Relaxed structures from a DFT study of CH3CH2I adsorbed on Mo(110) precovered with 2.3 acac per nm²

They can include metastable forms and reference structures, such as a clean host or a free molecule. Learned potentials proposed many of the starting structures, and made any amorphous part.

A slab (C22H33IMo100O8), relaxed in rev-vdW-DF2 with the first 50 atoms held:
164
Lattice="13.6343 0 0 -4.5448 12.8545 0 0 0 25" pbc="T T F"
Mo 0 0 6
Mo 2.727 0 6
Mo 5.454 0 6
Mo 8.181 0 6
Mo 10.907 0 6
Mo -0.909 2.571 6
Mo 1.818 2.571 6
Mo 4.545 2.571 6
Mo 7.272 2.571 6
Mo 9.998 2.571 6
Mo -1.818 5.142 6
Mo 0.909 5.142 6
Mo 3.636 5.142 6
Mo 6.363 5.142 6
Mo 9.089 5.142 6
Mo -2.727 7.713 6
Mo 0 7.713 6
Mo 2.727 7.713 6
Mo 5.454 7.713 6
Mo 8.181 7.713 6
Mo -3.636 10.284 6
Mo -0.909 10.284 6
Mo 1.818 10.284 6
Mo 4.545 10.284 6
Mo 7.272 10.284 6
Mo 0.909 1.286 8.226
Mo 3.636 1.286 8.226
Mo 6.363 1.286 8.226
Mo 9.089 1.286 8.226
Mo 11.816 1.286 8.226
Mo 0 3.856 8.226
Mo 2.727 3.856 8.226
Mo 5.454 3.856 8.226
Mo 8.181 3.856 8.226
Mo 10.907 3.856 8.226
Mo -0.909 6.427 8.226
Mo 1.818 6.427 8.226
Mo 4.545 6.427 8.226
Mo 7.272 6.427 8.226
Mo 9.999 6.427 8.226
Mo -1.818 8.998 8.226
Mo 0.909 8.998 8.226
Mo 3.636 8.998 8.226
Mo 6.363 8.998 8.226
Mo 9.089 8.998 8.226
Mo -2.727 11.569 8.226
Mo 0 11.569 8.226
Mo 2.727 11.569 8.226
Mo 5.454 11.569 8.226
Mo 8.181 11.569 8.226
Mo 8.165 0.018 10.435
Mo -0.891 2.587 10.445
Mo 9.992 2.557 10.445
Mo 3.65 5.162 10.449
Mo -0.014 7.729 10.428
Mo 8.177 7.68 10.423
Mo 10.906 7.71 10.392
Mo 4.549 10.32 10.407
Mo -1.809 12.831 10.422
Mo 9.084 12.826 10.427
Mo 6.377 12.853 10.435
Mo 1.827 2.568 10.469
Mo 4.557 2.567 10.475
Mo 7.268 2.567 10.469
Mo 0.902 5.147 10.453
Mo 9.089 5.12 10.486
Mo 11.808 5.144 10.481
Mo 6.349 5.161 10.456
Mo 2.738 7.708 10.471
Mo 5.447 7.738 10.473
Mo -3.624 10.276 10.491
Mo -0.911 10.295 10.509
Mo 1.829 10.297 10.476
Mo 7.282 10.254 10.452
Mo 0.915 12.849 10.489
Mo 11.838 1.224 12.545
Mo 5.487 11.512 12.516
Mo 9.061 1.244 12.597
Mo 0.99 1.316 12.599
Mo 10.914 3.77 12.63
Mo 2.767 3.86 12.616
Mo 5.463 3.905 12.617
Mo 8.213 3.939 12.618
Mo 1.817 6.44 12.597
Mo 7.239 6.499 12.574
Mo 0.896 8.882 12.575
Mo 6.377 9.011 12.594
Mo -2.721 11.649 12.637
Mo 2.704 11.565 12.648
Mo 8.21 11.603 12.64
Mo 3.699 1.229 12.661
Mo 6.445 1.361 12.688
Mo -0.083 3.83 12.661
Mo -0.956 6.399 12.676
Mo 4.504 6.388 12.715
Mo 9.982 6.492 12.655
Mo -1.835 8.92 12.689
Mo 9.1 9 12.673
Mo 3.677 9.069 12.702
Mo -0.012 11.425 12.748
O 1.352 2.926 14.038
O 9.6 4.251 14.235
O 5.934 2.583 14.332
O -1.362 3.85 14.332
O 3.109 6.518 14.344
O 1.524 11.057 14.309
O -1.517 11.193 14.307
O 9.444 11.554 14.3
C 2.224 1.879 14.53
C 3.569 2.487 14.463
C 2.424 8.814 14.493
C 4.831 1.76 14.636
C -1.168 5.206 14.645
C 9.249 10.195 14.618
C 2.647 10.266 14.636
H 3.609 3.583 14.734
C 9.833 5.573 14.665
C 11.238 6.026 14.675
C 3.5 7.827 14.671
H 1.371 8.429 14.67
C -3.15 9.384 14.653
C -1.752 9.864 14.717
I 10.563 0.653 14.994
H -2.273 6.917 15.296
H 10.359 8.496 15.28
H 7.872 5.76 15.539
H 0.606 0.945 15.607
H 0.742 4.864 15.607
H 7.345 10.556 15.565
H 6.063 0.385 15.735
H 5.135 6.945 15.729
H 3.374 11.956 15.742
C 5.082 0.87 15.827
C 1.667 1.195 15.755
C -0.2 5.396 15.796
C 8.923 5.968 15.802
C 4.469 7.814 15.836
H 0.092 9.797 15.838
C 8.286 10.024 15.774
C 3.359 10.862 15.833
H 4.329 0.075 15.901
H 2.198 0.253 15.941
H 8.106 2.603 15.928
H 0.036 6.461 15.936
H 5.1 8.709 15.872
H 8.044 8.963 15.932
H 4.399 10.524 15.904
H 9.014 7.037 16.036
C -0.962 9.514 15.955
H 10.588 3.147 16.178
H -1.02 8.44 16.183
H 1.762 1.853 16.639
C 10.128 2.264 16.632
H -0.641 5.008 16.734
H 9.172 5.395 16.715
H 8.722 10.434 16.706
H 5.069 1.469 16.757
H 3.926 7.721 16.796
H -1.366 10.068 16.823
H 2.834 10.592 16.768
C 8.643 2.34 16.853
H 8.233 1.392 17.235
H 10.712 1.876 17.476
H 8.409 3.12 17.6

A slab (C22H33IMo100O8), relaxed in rev-vdW-DF2 with the first 50 atoms held:
164
Lattice="13.6343 0 0 -4.5448 12.8545 0 0 0 25" pbc="T T F"
Mo 0 0 6
Mo 2.727 0 6
Mo 5.454 0 6
Mo 8.181 0 6
Mo 10.907 0 6
Mo -0.909 2.571 6
Mo 1.818 2.571 6
Mo 4.545 2.571 6
Mo 7.272 2.571 6
Mo 9.998 2.571 6
Mo -1.818 5.142 6
Mo 0.909 5.142 6
Mo 3.636 5.142 6
Mo 6.363 5.142 6
Mo 9.089 5.142 6
Mo -2.727 7.713 6
Mo 0 7.713 6
Mo 2.727 7.713 6
Mo 5.454 7.713 6
Mo 8.181 7.713 6
Mo -3.636 10.284 6
Mo -0.909 10.284 6
Mo 1.818 10.284 6
Mo 4.545 10.284 6
Mo 7.272 10.284 6
Mo 0.909 1.286 8.226
Mo 3.636 1.286 8.226
Mo 6.363 1.286 8.226
Mo 9.089 1.286 8.226
Mo 11.816 1.286 8.226
Mo 0 3.856 8.226
Mo 2.727 3.856 8.226
Mo 5.454 3.856 8.226
Mo 8.181 3.856 8.226
Mo 10.907 3.856 8.226
Mo -0.909 6.427 8.226
Mo 1.818 6.427 8.226
Mo 4.545 6.427 8.226
Mo 7.272 6.427 8.226
Mo 9.999 6.427 8.226
Mo -1.818 8.998 8.226
Mo 0.909 8.998 8.226
Mo 3.636 8.998 8.226
Mo 6.363 8.998 8.226
Mo 9.089 8.998 8.226
Mo -2.727 11.569 8.226
Mo 0 11.569 8.226
Mo 2.727 11.569 8.226
Mo 5.454 11.569 8.226
Mo 8.181 11.569 8.226
Mo 5.465 0.024 10.447
Mo 10.013 2.548 10.443
Mo -0.904 2.568 10.413
Mo 7.287 2.577 10.434
Mo 3.625 5.132 10.442
Mo 6.348 5.139 10.414
Mo -0.008 7.699 10.395
Mo 7.265 10.277 10.402
Mo 8.199 0.018 10.451
Mo 1.818 2.569 10.461
Mo 4.537 2.575 10.464
Mo 0.924 5.135 10.482
Mo 9.086 5.125 10.47
Mo 11.809 5.129 10.486
Mo 2.718 7.725 10.475
Mo 5.442 7.707 10.489
Mo 8.187 7.705 10.476
Mo 10.905 7.688 10.457
Mo -3.634 10.285 10.478
Mo -0.915 10.275 10.473
Mo 1.831 10.287 10.453
Mo 4.535 10.269 10.466
Mo -4.514 12.838 10.501
Mo -1.822 12.846 10.459
Mo 6.384 12.831 10.465
Mo 5.514 3.9 12.511
Mo 0.066 11.636 12.549
Mo 0.955 1.264 12.629
Mo 11.905 1.324 12.608
Mo 3.685 1.352 12.593
Mo 9.064 1.358 12.606
Mo 8.237 3.815 12.58
Mo -0.842 6.429 12.629
Mo 1.815 6.422 12.584
Mo 4.63 6.482 12.622
Mo -1.734 9.019 12.596
Mo 6.427 9.032 12.627
Mo 9.063 8.991 12.564
Mo 2.722 11.633 12.596
Mo 5.551 11.618 12.598
Mo 6.472 1.276 12.663
Mo 0.035 3.784 12.704
Mo 2.795 3.939 12.691
Mo 10.968 3.899 12.652
Mo 7.305 6.36 12.714
Mo 9.986 6.493 12.729
Mo 0.892 8.971 12.685
Mo 3.62 9.136 12.702
Mo 8.226 11.518 12.722
Mo -2.653 11.604 12.818
O 10.393 0.411 14.027
O 11.344 5.45 14.114
O 4.94 8.004 14.083
O 9.561 7.831 14.341
O -1.767 10.214 14.319
O 3.055 10.43 14.342
O 1.362 0.061 14.414
O 2.316 5.165 14.354
C -0.047 5.054 14.495
C 7.195 7.664 14.477
C 0.653 10.239 14.476
C 6.728 12.233 14.535
C 8.078 12.837 14.484
C -1.38 4.434 14.578
C 5.875 7.015 14.564
C -0.609 9.497 14.642
H 0.601 11.368 14.616
H 12.654 1.084 14.73
C 1.22 4.341 14.666
H -0.019 6.159 14.719
C 8.486 6.986 14.669
H 7.2 8.772 14.711
C 1.967 9.614 14.69
C 9.335 12.109 14.713
I 5.078 1.993 14.999
H 10.701 3.366 15.642
H 4.319 5.948 15.62
H 5.11 11.217 15.557
H -1.87 8.094 15.675
H 2.47 2.983 15.77
C 11.728 3.727 15.808
C 5.357 6.281 15.779
H 1.84 7.757 15.85
C -0.901 8.594 15.823
C 6.136 11.565 15.756
H 2.677 12.478 15.785
H 0.746 2.651 15.945
C 1.485 3.457 15.86
H 9.781 5.764 15.87
C 8.758 6.156 15.903
H 3.394 8.594 15.901
C 2.308 8.748 15.887
H 8.066 5.307 15.977
H 5.964 5.388 15.973
H -0.131 7.831 15.973
H 8.787 10.476 16.03
H -3.111 10.813 15.953
C 9.532 11.28 15.96
H 12.35 2.857 16.054
H 6.735 10.693 16.051
H 0.186 12.459 16.457
H 6.111 12.274 16.605
C 5.435 0.396 16.741
H 11.732 4.41 16.678
H 5.391 6.932 16.673
H -0.958 9.202 16.746
C 6.886 0.009 16.761
H 1.469 4.056 16.791
H 8.65 6.779 16.81
H 2.011 9.245 16.829
H -4.192 11.922 16.856
H 7.532 0.862 17.024
H 2.524 12.066 17.506
H 5.079 0.958 17.612

A slab (C22H33IMo100O8), relaxed in rev-vdW-DF2 with the first 50 atoms held:
164
Lattice="13.6343 0 0 -4.5448 12.8545 0 0 0 25" pbc="T T F"
Mo 0 0 6
Mo 2.727 0 6
Mo 5.454 0 6
Mo 8.181 0 6
Mo 10.907 0 6
Mo -0.909 2.571 6
Mo 1.818 2.571 6
Mo 4.545 2.571 6
Mo 7.272 2.571 6
Mo 9.998 2.571 6
Mo -1.818 5.142 6
Mo 0.909 5.142 6
Mo 3.636 5.142 6
Mo 6.363 5.142 6
Mo 9.089 5.142 6
Mo -2.727 7.713 6
Mo 0 7.713 6
Mo 2.727 7.713 6
Mo 5.454 7.713 6
Mo 8.181 7.713 6
Mo -3.636 10.284 6
Mo -0.909 10.284 6
Mo 1.818 10.284 6
Mo 4.545 10.284 6
Mo 7.272 10.284 6
Mo 0.909 1.286 8.226
Mo 3.636 1.286 8.226
Mo 6.363 1.286 8.226
Mo 9.089 1.286 8.226
Mo 11.816 1.286 8.226
Mo 0 3.856 8.226
Mo 2.727 3.856 8.226
Mo 5.454 3.856 8.226
Mo 8.181 3.856 8.226
Mo 10.907 3.856 8.226
Mo -0.909 6.427 8.226
Mo 1.818 6.427 8.226
Mo 4.545 6.427 8.226
Mo 7.272 6.427 8.226
Mo 9.999 6.427 8.226
Mo -1.818 8.998 8.226
Mo 0.909 8.998 8.226
Mo 3.636 8.998 8.226
Mo 6.363 8.998 8.226
Mo 9.089 8.998 8.226
Mo -2.727 11.569 8.226
Mo 0 11.569 8.226
Mo 2.727 11.569 8.226
Mo 5.454 11.569 8.226
Mo 8.181 11.569 8.226
Mo 0.016 0.008 10.397
Mo 5.476 0.016 10.41
Mo 8.193 0.01 10.431
Mo -0.886 2.554 10.403
Mo 4.525 2.571 10.425
Mo 7.272 2.579 10.445
Mo 10.018 2.575 10.448
Mo 6.369 5.132 10.444
Mo 9.063 5.138 10.435
Mo 3.658 5.167 10.429
Mo 2.735 7.724 10.438
Mo -1.808 12.851 10.447
Mo 1.806 2.584 10.482
Mo -1.812 5.136 10.465
Mo 0.914 5.125 10.47
Mo -0.018 7.693 10.467
Mo 5.478 7.701 10.454
Mo 8.185 7.726 10.487
Mo 10.888 7.725 10.465
Mo -3.621 10.281 10.454
Mo -0.883 10.265 10.486
Mo 1.802 10.272 10.492
Mo 4.518 10.284 10.463
Mo 7.249 10.282 10.522
Mo 6.353 12.836 10.489
Mo 6.366 1.252 12.513
Mo 0.955 1.32 12.626
Mo 3.677 1.261 12.581
Mo 9.031 1.254 12.628
Mo 11.81 1.272 12.61
Mo 8.21 3.79 12.592
Mo 10.894 3.83 12.58
Mo 5.445 3.874 12.639
Mo -0.938 6.407 12.586
Mo 4.563 6.456 12.554
Mo 3.647 8.897 12.613
Mo -2.756 11.625 12.569
Mo -0.085 3.802 12.711
Mo 2.872 3.817 12.652
Mo 10.07 6.301 12.66
Mo 1.832 6.352 12.677
Mo 7.3 6.456 12.739
Mo 0.91 8.865 12.691
Mo -1.822 9.002 12.722
Mo 9.164 9.047 12.7
Mo 6.299 9.097 12.699
Mo 2.655 11.545 12.684
Mo -0.04 11.649 12.673
Mo 5.344 11.569 12.697
Mo 8.319 11.628 12.668
O 7.697 8.255 14.001
O 0.174 5.4 14.105
O 2.381 9.24 14.23
O 9.649 0.219 14.326
O 0.794 2.677 14.315
O -0.332 9.332 14.313
O 6.328 10.643 14.297
O 10.37 8.655 14.385
C 10.893 0.825 14.607
C 7.51 12.771 14.628
C 2.058 3.152 14.708
C 1.407 5.702 14.75
C 2.441 10.582 14.689
C -0.208 10.689 14.682
C 7.51 11.295 14.703
C 7.757 7.083 14.801
C 10.365 7.32 14.787
C 1.139 11.25 14.758
C 2.279 4.55 14.894
C 9.137 6.606 14.905
H 2.913 1.199 15.127
I 6.787 3.786 15.066
H 12.898 0.337 15.189
H 1.167 12.174 15.342
H 7.532 1.185 15.443
H 3.204 4.779 15.433
H -1.205 7.391 15.407
H -2.231 10.848 15.44
H 10.037 2.588 15.51
H 9.234 5.666 15.457
C 2.782 2.185 15.615
H 0.835 7.609 15.628
C 10.805 1.829 15.735
C -2.158 6.973 15.745
H 5.845 7.449 15.723
H 4.349 10.283 15.652
H 8.475 9.653 15.759
C -1.199 11.069 15.759
H 5.798 1.394 15.923
H 11.768 2.344 15.868
H 3.768 2.576 15.898
H -2.054 5.885 15.859
C 1.337 6.673 15.901
C 3.372 10.74 15.867
C 8.172 10.692 15.918
C 6.874 7.192 16.019
H -1.124 12.135 16.008
C 6.828 1.742 16.077
H 3.548 11.803 16.082
H 2.363 6.931 16.204
H 9.071 11.269 16.175
H 2.184 2.021 16.533
H 6.852 6.247 16.575
H 10.54 1.322 16.684
H -2.384 7.414 16.736
H 7.25 7.974 16.703
H -0.995 10.48 16.675
H 0.822 6.217 16.768
H 2.939 10.259 16.765
H 7.474 10.736 16.776
C 7.24 1.87 17.522
H 8.246 2.304 17.621
H 7.265 0.873 17.995
H 6.537 2.491 18.097

A slab (C22H33IMo100O8), relaxed in rev-vdW-DF2 with the first 50 atoms held:
164
Lattice="13.6343 0 0 -4.5448 12.8545 0 0 0 25" pbc="T T F"
Mo 0 0 6
Mo 2.727 0 6
Mo 5.454 0 6
Mo 8.181 0 6
Mo 10.907 0 6
Mo -0.909 2.571 6
Mo 1.818 2.571 6
Mo 4.545 2.571 6
Mo 7.272 2.571 6
Mo 9.998 2.571 6
Mo -1.818 5.142 6
Mo 0.909 5.142 6
Mo 3.636 5.142 6
Mo 6.363 5.142 6
Mo 9.089 5.142 6
Mo -2.727 7.713 6
Mo 0 7.713 6
Mo 2.727 7.713 6
Mo 5.454 7.713 6
Mo 8.181 7.713 6
Mo -3.636 10.284 6
Mo -0.909 10.284 6
Mo 1.818 10.284 6
Mo 4.545 10.284 6
Mo 7.272 10.284 6
Mo 0.909 1.286 8.226
Mo 3.636 1.286 8.226
Mo 6.363 1.286 8.226
Mo 9.089 1.286 8.226
Mo 11.816 1.286 8.226
Mo 0 3.856 8.226
Mo 2.727 3.856 8.226
Mo 5.454 3.856 8.226
Mo 8.181 3.856 8.226
Mo 10.907 3.856 8.226
Mo -0.909 6.427 8.226
Mo 1.818 6.427 8.226
Mo 4.545 6.427 8.226
Mo 7.272 6.427 8.226
Mo 9.999 6.427 8.226
Mo -1.818 8.998 8.226
Mo 0.909 8.998 8.226
Mo 3.636 8.998 8.226
Mo 6.363 8.998 8.226
Mo 9.089 8.998 8.226
Mo -2.727 11.569 8.226
Mo 0 11.569 8.226
Mo 2.727 11.569 8.226
Mo 5.454 11.569 8.226
Mo 8.181 11.569 8.226
Mo 2.743 0.033 10.428
Mo 8.197 0.01 10.411
Mo 7.283 2.541 10.401
Mo 1.819 2.576 10.405
Mo 12.726 2.556 10.437
Mo -1.794 5.17 10.417
Mo 2.75 7.732 10.439
Mo 5.466 7.708 10.439
Mo 7.269 10.275 10.42
Mo 6.37 12.848 10.446
Mo 4.555 2.577 10.466
Mo 9.975 2.579 10.468
Mo 0.912 5.148 10.477
Mo 6.355 5.132 10.469
Mo 9.086 5.142 10.497
Mo 3.626 5.158 10.48
Mo -2.712 7.698 10.479
Mo 0.02 7.725 10.477
Mo 8.158 7.7 10.477
Mo -3.632 10.276 10.466
Mo -0.922 10.266 10.47
Mo 1.795 10.293 10.5
Mo 4.547 10.284 10.452
Mo 0.909 12.831 10.49
Mo 9.091 12.846 10.464
Mo 3.656 8.97 12.55
Mo 3.587 1.245 12.617
Mo 6.352 1.24 12.633
Mo 0.912 1.265 12.63
Mo 9.164 1.27 12.64
Mo 11.796 1.299 12.577
Mo -0.008 3.84 12.598
Mo 2.654 3.754 12.632
Mo 5.512 3.831 12.59
Mo 10.942 3.822 12.599
Mo 9.989 6.325 12.633
Mo 7.252 6.463 12.647
Mo 9.059 9.039 12.558
Mo -2.71 11.55 12.626
Mo 5.427 11.566 12.577
Mo -0.944 6.404 12.655
Mo 4.511 6.391 12.669
Mo 1.826 6.504 12.715
Mo -1.879 8.888 12.688
Mo 6.381 9.014 12.667
Mo 0.951 9.069 12.671
Mo 8.132 11.534 12.651
Mo -0.065 11.563 12.672
Mo 2.852 11.604 12.683
Mo 8.021 3.775 12.754
O 4.133 4.664 14.035
O 13.124 0.421 14.075
O 4.187 0.152 14.308
O 8.857 2.489 14.325
O -0.478 5.144 14.311
O 8.587 6.49 14.254
O 10.389 9.02 14.312
O 0.865 10.553 14.27
C 1.892 5.122 14.438
C -3.911 11.297 14.447
C -3.791 12.762 14.545
C 5.427 0.747 14.634
C 10.089 3.13 14.62
C 9.95 4.579 14.569
C 8.527 5.091 14.569
C 3.253 5.694 14.57
C 0.665 5.904 14.628
C -2.836 10.323 14.63
H 8.677 10.894 14.633
H 1.822 4.024 14.716
C 2.036 11.215 14.697
C 2.028 12.681 14.699
H 10.66 5.145 15.196
H 7.418 0.241 15.263
I 6.181 8.708 15.414
H 11.056 1.407 15.505
H 4.522 2.49 15.542
H 2.917 9.435 15.527
H 6.728 11.905 15.606
H 1.1 1.714 15.664
C 10.877 2.47 15.721
H -0.551 7.293 15.715
H -1.105 9.617 15.696
C 1.241 0.629 15.78
C 5.296 1.74 15.767
H 11.849 2.969 15.849
H 6.723 5.211 15.774
C 0.423 6.793 15.825
C -1.899 10.368 15.81
C 2.735 10.485 15.811
H 2.312 0.446 15.932
H 6.246 2.266 15.93
C 7.768 4.879 15.865
C 3.727 6.151 15.931
H 4.816 6.279 15.939
H 1.192 7.571 15.918
H -1.413 11.347 15.9
H 3.707 10.947 16.032
H 7.771 3.816 16.141
H 3.272 7.109 16.213
H 8.305 10.035 16.499
H 0.683 0.295 16.675
H 5.02 1.217 16.704
H 10.315 2.541 16.673
H 3.461 5.397 16.695
H 8.252 5.458 16.675
H -2.457 10.151 16.741
H 2.115 10.498 16.729
C 6.723 11.56 16.654
H 0.404 6.196 16.757
C 7.253 10.156 16.784
H 5.693 11.643 17.032
H 7.352 12.259 17.233
H 7.075 9.695 17.763
